Calculated properties

| compound | case | theory | remark | O 1s binding energy shift in the initial-state approximation, relative to the O mean in the pristine film [eV] | initial-state oxygen 1s core-electron binding energy minus that of the same atom without the defect [eV] |
|---|---|---|---|---|---|
| InGaZnO4 quenched into the amorphous state at 3 K ps⁻¹ | O atom (bonded to 1 Ga and 2 Zn; 3.16 Å from the defect) at interstitial H (charge +1; as a hydroxyl; nearest metals Zn at 2.4 Å, Zn at 2.4 Å, In at 2.6 Å, Zn at 2.7 Å and In at 2.9 Å) | r2SCAN | not checked against measurements; a learned potential made the glass; without the cell's charged background, about 0.2 eV higher per unit of positive charge; with the core hole its sign may differ | -0.69 | 0.04 |